## gaseous SH(OiPr), name: hydrido(isopropoxo)sulfur
binary-encounter-Bethe (BEB) theory on G0W0 levels//ωB97X-D3(BJ) results
remark: not checked against measurements
Maxwellian EII rate coefficient at kT_e = 2 eV: 3.3e-16 m³/s
Maxwellian EII rate coefficient at kT_e = 3 eV: 2.7e-15 m³/s
Maxwellian EII rate coefficient at kT_e = 5 eV: 1.8e-14 m³/s
Maxwellian EII rate coefficient at kT_e = 10 eV: 9.6e-14 m³/s

## the reaction Ru(Me-amd)2(CO)2* → Ru(Me-amd)(CO)2* + Me-amd* on Ru(0001) precovered with 13.2 Al per nm², 1.59 nm² cell, Me-amd: N,N'-dimethylacetamidinate
optB88-vdW//rev-vdW-DF2 results
remark: the same calculation in rev-vdW-DF2 missed its lab check on clean surfaces' barriers; the surface itself rearranges; the search may have missed a lower arrangement of the layer; the clean surface was searched harder than the layer; DFT didn't follow the whole path; it binds differently on the clean surface
coverage-induced shift of the transition-state energy from its clean-surface value, both relative to the gas phase: 2.64 eV

## germanium (100) surface (2×1) whose dimers each carry one hydrogen atom and one SH group, with all the groups on the same side of the row, C atom (in C6H18HfN3; bonded to 3 H and N; one of 6 alike) of the adsorbed product of the step S-H* + Hf(NMe2)4 → S-Hf(NMe2)3* + HNMe2, coverage 0.78 per nm²
r2SCAN ΔSCF on r2SCAN+rVV10 geometries results
remark: its lab check passed, but had no case like this; the product may have lower forms
C 1s binding energy (referenced to the vacuum level of the adsorbate-free surface, calibrated to one measured line): 290.85 eV

## VAl3 in I4/mmm, No. 139, D022 structure, in shear on (010) along [100], other stresses relaxed
r2SCAN results
ε_⊥ (normal to the slip plane) at shear strain γ = 1.4%: 0.0 %
ε_⊥ (normal to the slip plane) at shear strain γ = 3.5%: 0.2 %
ε_⊥ (normal to the slip plane) at shear strain γ = 7%: 0.7 %
ε_⊥ (normal to the slip plane) at shear strain γ = 10.5%: 1.6 %
ε_⊥ (normal to the slip plane) at shear strain γ = 14%: 2.8 %
ε_⊥ (normal to the slip plane) at shear strain γ = 17.5%: 4.3 %